Simulation summary

According to r²SCAN+rVV10, Ru2O2BrF3 (space group C2) has a mean bond length between the F site and its 2 nearest neighbours of 2.054 angstrom.